Simulation summary

GaN, manganese incorporated on the gallium sublattice neighboring arsenic incorporated on the nitrogen sublattice, charge 0, spin 2, about C3v symmetry, nucleus: Ga with 4 N at 1.94 to 2.01 Å, 4.55 Å from the atom with the most spin
functional: PBEsol on HSE06 geometries
quadrupole coupling eQVzz/h of ⁶⁹Ga: 13.8 MHz
net spin on the atom (in its Voronoi cell): 0.001 electrons

beta-Ga2O3 [C2/m], C on O's site next to Mg on Ga's site, charge +2, spin 1/2, on the O site with 3 Ga at a mean 1.91 Å and the Ga site with 6 O at a mean 2.00 Å, about C1 symmetry, nucleus: Ga with 4 O at 1.79 to 1.94 Å, 2.67 Å from the atom with the most spin
functional: DD-PBE0 on HSE06 geometries
quadrupole coupling eQVzz/h of ⁶⁹Ga: 38.4 MHz
net spin on the atom (in its Voronoi cell): 0.008 electrons